formula  space group  method  mean atomic volume [Å3/atom]
Al4P2AsSb  P-42m  r2SCAN meta-GGA  23.1